Calculated properties

| Crystal | Symmetry | Case | experiment | Method | Remark | Calculated band gap [eV] |
|---|---|---|---|---|---|---|
| ZrSiGeO₆ | P2 | - | - | HSE03 | - | 6.01 |
| rutile TiO2 | P42/mnm | (100) surface, 9.3 Å film | bulk TiO2 (rutile, P42/mnm): band gap = 3.0 eV (bulk) | PBE | - | 2.42 |
| c-BAs | - | (1 1 0) surface plane, 5.1 Å film | BAs (cubic, F-43m): band gap = 2.1 eV (single crystal, (110) face, approximate, interior of cleaved surface, p-type, possible tip-induced band bending, scanning tunnelling spectroscopy) | r2SCAN | - | 0.00 |
| Cs₂LiVS₄ | Fddd | (1 0 0) surface plane, 5.8 Å film | - | PBEsol | doubtful: the gap is so narrow that the bands may be crossed or inverted | 0.04 |
| SnSi₂GeO₈ | C2 | - | - | HSE06@PBE | - | 5.28 |
| Ga₄Te₃S | - | freestanding sheet | - | HSE06@PBE | - | 1.74 |
| Li4MgHg2Ge | R3m | (11-20) surface, 9.1 Å film | - | vdW-DF | - | 0.00 |
| InGaO₃ | R3c | - | InGaO3 (β-Ga2O3 type, C2/m): band gap = 3.3 eV (approximate) | r2SCAN | - | 2.36 |
| Ca₃Ag₃SbPAs | P6̄ | - | - | AM05 | - | 0.00 |
| MgBe₃O₄ | Cm | - | - | PBE0@PBE | - | 8.00 |
| CsGaS₂-mC16 | - | - | - | rev-vdW-DF2 | - | 3.04 |
| B19 TiPt | Pmma | - | - | WC | - | 0.00 |
| SiO₂ | - | (0001) surface slab, about 7 Å thick, with S for the outermost O | - | HSE06@PBE | - | 4.20 |
| La₂GeBr₂ | R3̄m | freestanding sheet, 2 layers | - | PBE0@PBE | - | 1.37 |
| α-CsCl | Pm-3m | (110) surface, 14.4 Å film | bulk CsCl (Pm-3m): band gap = 8.2 eV | HSE06@PBE | - | 5.66 |
| VOCl | Pmmn | freestanding sheet, 1 layer | bulk VOCl (Pmmn): band gap = 2.0 eV | PBE+U | - | 2.16 |